First-principles data

When a neutral oxygen interstitial defect (O$_{i}$) in La$_2$Pd$_3$AuAs$_4$ (P-4m2) (30-site supercell, all Δμ = 0 relative to the elemental phases) is calculated with hybrid DFT (HSE06) (remark: doubtful: it includes the strain energy of another functional's geometry), the formation enthalpy is -1.5 eV. When vanadium replacing palladium in PdAl (P2$_1$3) (doped with 3.12% vanadium) is calculated with HSE12s, the spin polarization around the Fermi energy is 3.41 %, the M$_{tot}$ per cell is 3.337 μB and the highest spin moment of any atom is 2.650 μB. We ran DFT (PBEsol) on Ni$_2$CuSn (Pmmm) and found that its B$_0$ is 171 GPa. We ran DFT (PBEsol) on Mg6RhAg2 (P-3m1) and found that its electronic density of states near the Fermi level (within about 0.2 eV) is 0.378 states/eV per atom, its modulus of rigidity (Hill average) is 21.80 GPa, its E$_{VRH}$ is 58.51 GPa, its elastic constant C$_{11}$ is 121.8 GPa, its elastic constant C$_{12}$ is 46.71 GPa and its elastic constant C$_{13}$ is 24.54 GPa.